Formula, System, Method, Remark, Result
reaction Ni(CO)* → Ni* + CO* on Ni-terminated δ-Ni2Si(100) (axes b < a < c) precovered with 15.3 Si per nm², simulation cell of 1.05 nm² in the surface plane, RPBE//rev-vdW-DF2, this method puts whole depositions too far uphill; the surface itself rearranges, "reaction energy E_rxn, non-interacting separate adsorbates 1.10 eV"
the reaction Al(N(CH3)2)I2* → AlI2* + N(CH3)2* on Al/Cu-terminated η2-CuAl(001) (axes b < c < a), -, RPBE//rev-vdW-DF2, this method puts whole depositions too far uphill, "reaction energy E_rxn, non-interacting separate adsorbates 0.45 eV"
surface-fluorinated bixbyite In2O3(111) (F coverage: 3.4 atoms/nm²), "ligand transfer F* + Zn(CH3)2 → CH3* + ZnF(CH3), which hands CH3 to a top In atom (originally bonded to 3 O and 3 F), lateral cell area of 1.78 nm²", rev-vdW-DF2//r2SCAN+rVV10, not checked against measurements, "overall reaction energy, separated reactants to separated products 0.76 eV; E(adsorbed products) − E(separated reactants) -0.44 eV; product desorption energy 1.20 eV"
GeS2 with an amorphous structure, "reaction S-S + H2O → S-OH + H-S of one molecule with one S-S bond, one 2.06 Å site chosen for a low transition-state energy, attacked S having 1 S and 1 Ge nearest neighbours, leaving S having 1 S and 1 Ge, at an angle of 106° to the bond", r2SCAN+rVV10, this method missed its lab check on reaction energies; a learned potential made the glass, "ΔE_rxn (vs. free molecule + empty glass, negative = favourable) 0.77 eV"
the reaction Al(N(CH3)2)2* + CuCl* → Al(N(CH3)2)2Cl* + Cu* on Al/Cu-terminated θ-CuAl2(101), -, optB88-vdW//rev-vdW-DF2, this method puts whole depositions too far uphill, "reaction energy E_rxn, non-interacting separate adsorbates -0.77 eV"
Si2H6* dissociation to 2 SiH3* on Mo(321) pre-covered with 6.3 I atoms/nm², simulation cell of 1.11 nm² in the surface plane, optB88-vdW//rev-vdW-DF2, "not checked against measurements; the layer rearranges into a higher form than its reference, and a lower one may exist; an adsorbate has partly split; an adsorbed state may be short-lived; it may split as it lands", "reaction energy E_rxn, non-interacting separate adsorbates -1.48 eV"
hydroxylated monoclinic HfO2(-111) with 2.3×10¹⁴ terminal and 2.3×10¹⁴ bridging OH/cm², "etch step HF(g) → F (on 1 Hf) + H (on 1 O), with the surface's H-O formed, and O-H parted (HF splitting its H-F bond, starting over Hf and O), lateral cell area of 1.31 nm²", HSE06-D3(BJ)//r2SCAN+rVV10, not checked against measurements, ΔE from the separated reactants to the product -1.64 eV
the reaction CH2CH2NCH2* → C2H4* + CH2N* on Al-terminated Ni2Al3(10-11), -, optB88-vdW//rev-vdW-DF2, not checked against measurements, "reaction energy E_rxn, non-interacting separate adsorbates -0.88 eV"